Task: estimate the r2SCAN result for CuRhY₃ in R3.
Answer: spin polarization of the current (negative for minority spin) 0.0 %, lowest plasma frequency ω_p along any direction 1.27 eV, plasma frequency maximized over polarization directions 1.83 eV, bulk resistivity times mean free path, ρ_0λ 33.6 10⁻¹⁶ Ω m², resistivity–mean free path product along the most favorable axis 23.0 10⁻¹⁶ Ω m² and ρ_0λ along the worst transport axis 43.6 10⁻¹⁶ Ω m²

Task: estimate the r2SCAN result for La₃Pt₄ in R-3.
Answer: spin polarization of the current (negative for minority spin) 0.0 %, lowest plasma frequency ω_p along any direction 1.93 eV, plasma frequency maximized over polarization directions 3.10 eV, bulk resistivity times mean free path, ρ_0λ 31.4 10⁻¹⁶ Ω m², resistivity–mean free path product along the most favorable axis 20.6 10⁻¹⁶ Ω m² and ρ_0λ along the worst transport axis 42.7 10⁻¹⁶ Ω m²

Task: estimate the r2SCAN result for AsTc in P-62c.
Answer: spin polarization of the current (negative for minority spin) 0.0 %, lowest plasma frequency ω_p along any direction 1.66 eV, plasma frequency maximized over polarization directions 2.31 eV, bulk resistivity times mean free path, ρ_0λ 34.5 10⁻¹⁶ Ω m², resistivity–mean free path product along the most favorable axis 22.3 10⁻¹⁶ Ω m² and ρ_0λ along the worst transport axis 47.6 10⁻¹⁶ Ω m²

Task: estimate the r2SCAN result for LiCaGe in Pnma.
Answer: spin polarization of the current (negative for minority spin) 0.0 %, lowest plasma frequency ω_p along any direction 2.15 eV, plasma frequency maximized over polarization directions 3.90 eV, bulk resistivity times mean free path, ρ_0λ 22.0 10⁻¹⁶ Ω m², resistivity–mean free path product along the most favorable axis 12.4 10⁻¹⁶ Ω m² and ρ_0λ along the worst transport axis 37.6 10⁻¹⁶ Ω m²

Q: What does r²SCAN+rVV10 give for GeInN₂Sr₃ in P2₁/m?
A: The spin polarization of the current (negative for minority spin) is 0.0 %, the root mean square Fermi velocity is 4.52 10⁵ m/s, the lowest plasma frequency ω_p along any direction is 0.52 eV, the bulk resistivity times mean free path, ρ_0λ is 38.0 10⁻¹⁶ Ω m², the resistivity–mean free path product along the most favorable axis is 13.7 10⁻¹⁶ Ω m² and the ρ_0λ along the worst transport axis is 487.1 10⁻¹⁶ Ω m².

Task: estimate the r2SCAN result for Cd₂Ge₂LaSr in P-3m1.
Answer: spin polarization of the current (negative for minority spin) 0.0 %

Task: estimate the r²SCAN+rVV10 result for KS₄Ta₂ in Pmm2.
Answer: spin polarization of the current (negative for minority spin) 0.0 %, root mean square Fermi velocity 3.42 10⁵ m/s, lowest plasma frequency ω_p along any direction 0.33 eV, bulk resistivity times mean free path, ρ_0λ 41.1 10⁻¹⁶ Ω m², resistivity–mean free path product along the most favorable axis 19.6 10⁻¹⁶ Ω m² and plasma frequency maximized over polarization directions 3.01 eV

Task: estimate the r²SCAN+rVV10 result for BCl₂Hf₂ in P6₃/mmc.
Answer: spin polarization of the current (negative for minority spin) 0.0 %, root mean square Fermi velocity 4.27 10⁵ m/s, lowest plasma frequency ω_p along any direction 0.53 eV, bulk resistivity times mean free path, ρ_0λ 26.1 10⁻¹⁶ Ω m², resistivity–mean free path product along the most favorable axis 17.7 10⁻¹⁶ Ω m² and ρ_0λ along the worst transport axis 452.6 10⁻¹⁶ Ω m²

Q: What does r2SCAN give for AsCa₃Ga₄ in R-3m?
A: The spin polarization of the current (negative for minority spin) is 0.0 %, the lowest plasma frequency ω_p along any direction is 1.78 eV, the plasma frequency maximized over polarization directions is 2.34 eV, the bulk resistivity times mean free path, ρ_0λ is 34.6 10⁻¹⁶ Ω m², the resistivity–mean free path product along the most favorable axis is 30.6 10⁻¹⁶ Ω m² and the ρ_0λ along the worst transport axis is 47.0 10⁻¹⁶ Ω m².

Q: What does r2SCAN give for RuV₂ in P-3m1?
A: The spin polarization of the current (negative for minority spin) is 0.0 %, the lowest plasma frequency ω_p along any direction is 3.55 eV, the plasma frequency maximized over polarization directions is 4.66 eV, the mean resistivity scaling figure of merit ρ_0λ is 13.8 10⁻¹⁶ Ω m², the resistivity–mean free path product along the most favorable axis is 9.8 10⁻¹⁶ Ω m² and the ρ_0λ along the worst transport axis is 17.3 10⁻¹⁶ Ω m².

Q: What does r²SCAN+rVV10 give for RbSe₂Zr in R-3m?
A: The spin polarization of the current (negative for minority spin) is 0.0 %, the root mean square Fermi velocity is 5.10 10⁵ m/s, the lowest plasma frequency ω_p along any direction is 1.03 eV, the bulk resistivity times mean free path, ρ_0λ is 22.0 10⁻¹⁶ Ω m², the resistivity–mean free path product along the most favorable axis is 15.2 10⁻¹⁶ Ω m² and the ρ_0λ along the worst transport axis is 228.4 10⁻¹⁶ Ω m².

Task: estimate the r²SCAN+rVV10 result for 3R-S₂Ta.
Answer: spin polarization of the current (negative for minority spin) 17 %, root mean square Fermi velocity 2.54 10⁵ m/s, lowest plasma frequency ω_p along any direction 0.51 eV, bulk resistivity times mean free path, ρ_0λ 26.9 10⁻¹⁶ Ω m², resistivity–mean free path product along the most favorable axis 18.3 10⁻¹⁶ Ω m² and ρ_0λ along the worst transport axis 408.3 10⁻¹⁶ Ω m²

Q: What does r2SCAN give for Sr4AlGe3 in Pmm2?
A: The spin polarization of the current (negative for minority spin) is 0.0 %.

Q: What does r2SCAN give for IrSiTi in Pnma?
A: The spin polarization of the current (negative for minority spin) is 0.0 %, the lowest plasma frequency ω_p along any direction is 2.12 eV, the plasma frequency maximized over polarization directions is 2.74 eV, the bulk resistivity times mean free path, ρ_0λ is 17.9 10⁻¹⁶ Ω m², the resistivity–mean free path product along the most favorable axis is 15.1 10⁻¹⁶ Ω m² and the ρ_0λ along the worst transport axis is 23.9 10⁻¹⁶ Ω m².

Task: estimate the r2SCAN result for BCTa₂ in Cmcm.
Answer: spin polarization of the current (negative for minority spin) 0.0 %, lowest plasma frequency ω_p along any direction 4.94 eV, plasma frequency maximized over polarization directions 5.30 eV, bulk resistivity times mean free path, ρ_0λ 12.6 10⁻¹⁶ Ω m², resistivity–mean free path product along the most favorable axis 12.3 10⁻¹⁶ Ω m² and ρ_0λ along the worst transport axis 13.0 10⁻¹⁶ Ω m²

Q: What does r2SCAN give for rhodplumsite (Pb₂Rh₃S₂)?
A: The spin polarization of the current (negative for minority spin) is 0.0 %, the lowest plasma frequency ω_p along any direction is 2.60 eV, the plasma frequency maximized over polarization directions is 2.81 eV, the bulk resistivity times mean free path, ρ_0λ is 23.0 10⁻¹⁶ Ω m², the resistivity–mean free path product along the most favorable axis is 21.4 10⁻¹⁶ Ω m² and the ρ_0λ along the worst transport axis is 26.7 10⁻¹⁶ Ω m².

Task: estimate the r2SCAN result for MoNb₂O₃ in P4/mmm.
Answer: spin polarization of the current (negative for minority spin) 0.0 %, lowest plasma frequency ω_p along any direction 4.44 eV, plasma frequency maximized over polarization directions 4.70 eV, bulk resistivity times mean free path, ρ_0λ 14.0 10⁻¹⁶ Ω m², resistivity–mean free path product along the most favorable axis 13.8 10⁻¹⁶ Ω m² and ρ_0λ along the worst transport axis 14.1 10⁻¹⁶ Ω m²

Q: What does r2SCAN give for LaRh₂Si₂ in I4/mmm?
A: The spin polarization of the current (negative for minority spin) is 0.0 %.

Task: estimate the r2SCAN result for HfSb in Cmcm.
Answer: spin polarization of the current (negative for minority spin) 0.0 %, lowest plasma frequency ω_p along any direction 2.19 eV, plasma frequency maximized over polarization directions 2.38 eV, bulk resistivity times mean free path, ρ_0λ 28.0 10⁻¹⁶ Ω m², resistivity–mean free path product along the most favorable axis 26.4 10⁻¹⁶ Ω m² and ρ_0λ along the worst transport axis 31.3 10⁻¹⁶ Ω m²

Task: estimate the a sum over the Fermi surface (r²SCAN on LDA's structure, without spin-orbit coupling) result for Cl₂PZr₂ in R-3m.
Answer: spin polarization of the current (negative for minority spin) 0.0 %

Task: estimate the r2SCAN result for Mo₂S₂Sb in P2₁/m.
Answer: spin polarization of the current (negative for minority spin) 0.0 %

Q: What does r2SCAN give for CoCuGe₂Mn in Pmma?
A: The spin polarization of the current (negative for minority spin) is 0.0 %, the lowest plasma frequency ω_p along any direction is 2.16 eV, the plasma frequency maximized over polarization directions is 4.95 eV, the bulk resistivity times mean free path, ρ_0λ is 17.2 10⁻¹⁶ Ω m², the resistivity–mean free path product along the most favorable axis is 9.4 10⁻¹⁶ Ω m² and the ρ_0λ along the worst transport axis is 33.3 10⁻¹⁶ Ω m².

Task: estimate the r2SCAN result for Co₂PaU in C2.
Answer: spin polarization of the current (negative for minority spin) 0.0 %, lowest plasma frequency ω_p along any direction 2.48 eV, plasma frequency maximized over polarization directions 2.78 eV, bulk resistivity times mean free path, ρ_0λ 18.5 10⁻¹⁶ Ω m², resistivity–mean free path product along the most favorable axis 16.0 10⁻¹⁶ Ω m² and ρ_0λ along the worst transport axis 20.4 10⁻¹⁶ Ω m²

Task: estimate the r²SCAN+rVV10 result for Y2C2BrF in C2/m.
Answer: spin polarization of the current (negative for minority spin) 0.0 %, root mean square Fermi velocity 7.12 10⁵ m/s, lowest plasma frequency ω_p along any direction 0.31 eV, bulk resistivity times mean free path, ρ_0λ 23.5 10⁻¹⁶ Ω m², resistivity–mean free path product along the most favorable axis 11.3 10⁻¹⁶ Ω m² and plasma frequency maximized over polarization directions 5.89 eV